First-principles data

formula, theory, remark, result
Ge₀.₁₄Te₀.₃Se₀.₅₆ glass, r²SCAN with HSE06's shift, a learned potential made the glass, refractive index (1550 nm) 3.045
Sn₀.₅₁Ge₀.₂₉W₀.₂O₂.₂ glass, r²SCAN+rVV10, a learned potential made the glass; this method failed its lab check; its conductivities tend to be low, thermal conductivity at 600 K from Allen-Feldman theory 0.678 W/m·K
Ti₀.₆₁Nb₀.₃₉O₂.₁₉₅ glass, r²SCAN+rVV10, a learned potential made the glass, clamped-ion relative permittivity 5.20; static permittivity ε_s 27.3
Si₀.₅₅Ge₀.₂₇Mg₀.₁₈O₁.₈₂ glass, r²SCAN+rVV10, a learned potential made the glass, dens. 2.906 g/cm3; Young's modulus 66.475 GPa; mean cationic coordination number ⟨CN⟩ 4.131; mean bond length ⟨d⟩ 1.734 Å; formation energy E_f -2.598 eV per atom
Ge₀.₃₂As₀.₂₃Se₀.₄₅ glass, a learned potential, -, dens. 4.478 g/cm3; number density of atoms 35.478 atoms/nm³; mean number of nearest neighbours per atom 2.890
amorphous Ge6Te59Se35, r²SCAN+rVV10, a learned potential made the glass, phonon heat capacity C_v(100 K) in the harmonic approximation 0.186 J/(g K); phonon heat capacity C_v(150 K) in the harmonic approximation 0.208 J/(g K); phonon heat capacity C_v(200 K) in the harmonic approximation 0.218 J/(g K); phonon heat capacity C_v(250 K) in the harmonic approximation 0.223 J/(g K); phonon heat capacity C_v(300 K) in the harmonic approximation 0.226 J/(g K); phonon heat capacity C_v(400 K) in the harmonic approximation 0.228 J/(g K)
Zr₀.₅₁La₀.₂Ta₀.₁₉Cu₀.₁ glass, DFT-r2SCAN, a learned potential made the glass; the alloy has partly unmixed; this method failed its lab check, sum of electronic and vibrational thermal conductivities at room temperature 5.48 W/m·K; 300 K electronic heat conductivity λ_e 5.08 W/m·K; lattice thermal conductivity at room temperature 0.40 W/m·K
"silicon aluminum hafnium oxynitride glass (Al/(Si+Al+Hf) = 0.31, Hf/(Si+Al+Hf) = 0.29, N/(N+O) = 0.13)", r²SCAN+rVV10, a learned potential made the glass, mass density ρ_m 4.83 g/cm3